LDA predicts that a 2D sheet of Hf2 Se6 Zr1 (#12) (1 layer) has an electron affinity of 5.40 eV.